r2SCAN+rVV10 predicts that the band of the O-H stretch of weakly hydrogen-bonded OH bonded to Ga and W (one mode per cell) at the reacting site before the step O-H* + O-WF5* → (O)2WF4* + HF (earlier: WF6 binds at O-H and loses F as HF) on amorphous InGaZnO4 surface carrying 6.9 × 10¹⁴ OH/cm² (1.2 nm² supercell) (remark: such values missed their lab check in r2SCAN+rVV10; one small patch, and a learned potential made the glass) has a harmonic wavenumber of 3648 cm-1 and a harmonic wavenumber with D in place of H of 2657 cm-1.
RPBE predicts that the N-N pair (N_Ge–N_Ge) in Ge (germanium) (at the measured lattice, charge 0, D3d symmetry, local vibrational mode: the 2nd highest of 3, shared by the defect's N and N, 2-fold degenerate) (remark: the cell may be too small) has a harmonic wavenumber (64-site cell, one k-point) of 569 cm-1.